Simulation summary

Crystal, Space group, System, Theory, Calculated E_gap [eV]
monoclinic Cd2Sn2P3Sb, "C2, monoclinic", (010)-plane biaxial strain: +4.5%, HISS, 0.77